First-principles data

LDA run on wurtzite Al0.67Sc0.33N with Zn on 8.33% of the cation sites and O on 8.33% of the anion sites, stress-free, one quasi-random Al28Sc16Zn4N44O4 cell, uniform polarization reversal through the layered hexagonal structure finished: ferroelectric polarization Ps along c, half of the total reversal 2P_s = 97.9 μC/cm²
LDA run on w-BeO:Mg with Mg at 8.33% of cation sites, fully relaxed, one Be44Mg4O48 SQS, uniform switching through the layered hexagonal (P6_3/mmc) structure finished: ferroelectric polarization Ps along c, half of the total reversal 2P_s = 119.5 μC/cm²